Q: What does r2SCAN meta-GGA give for Nb6InPt (Pm-3) (1 + 1 superlattice)?
A: The V/N is 17.9 Å³/atom.

Task: estimate the DFT-LDA result for a 2D slab of AsSbSe₂Te (parallel bilayer, Se-on-Se stacking).
Answer: theoretical band gap 0.41 eV

Q: What does PBE0@PBE give for Mg₂PI (#160)?
A: The theoretical band gap is 2.52 eV.

Task: estimate the DFT (PBEsol) result for ordered Si₀.₅Ge₀.₅O₂ (#216) (m/n superlattice, m = 1, n = 1).
Answer: V/N 18.9 Å³/atom